Simulation summary

* H-saturated Si(001)-(2×1) surface, reaction SiH3CH3(g) + H* → SiH2CH3* + H2(g) (exchange with a surface group; the two bonds swap partners) at a surface Ge atom next to Ge, cell area 2.36 nm²: HSE06-D3(BJ)//r2SCAN+rVV10 with a ωB97M-V cluster correction (remark: not checked against measurements) reaction barrier with respect to the adsorbed initial state 2.27 eV, ΔE‡ relative to separated reactants 1.95 eV, activation barrier for the reverse reaction, starting from the adsorbed products 2.27 eV, overall energy barrier including desorption (largest rise from any state to a subsequent one) 2.27 eV
* hydroxylated bixbyite In2O3(111) surface with a bridging OH density of 3.4 nm⁻², reaction O-H* + Ti(OiPr)4 → O-Ti(OiPr)3* + iPrOH (first ligand exchange), 1.78 nm² supercell: ωB97M-V//r2SCAN+rVV10 (remark: r2SCAN+rVV10 missed its lab check on barriers) energy barrier measured from the adsorbed state 0.46 eV, apparent activation energy (TS relative to the separated reactants) -1.99 eV, Ea,rev (from adsorbed products) 1.00 eV, overall energy barrier including desorption (largest rise from any state to a later one) 1.49 eV
* Si(111) with one H on each top Si atom, etch step (*Si)SiH2F + HCl(g) → *SiH + SiH2ClF(g) (HCl breaking the last Si-Si back bond), 1.15 nm² supercell: rev-vdW-DF2//r2SCAN+rVV10 (remark: r2SCAN+rVV10 missed its lab check on barriers) energy barrier from the adsorbed state 1.19 eV, energy of the transition state relative to the isolated reactants 0.98 eV, reverse activation barrier relative to the adsorbed products 1.89 eV
* amorphous Al2O3 with 7.2 OH per 100 Å² of surface, reaction acetone → acetone* (bound by its C and its O), surface cell area 1.11 nm²: optB88-vdW//r2SCAN+rVV10 (remark: r2SCAN+rVV10 missed its lab check on barriers; a lower path may exist; includes a surface proton's move; one patch of a glass that a learned potential made; the slab has a lower form) reaction barrier from the adsorbed state 1.13 eV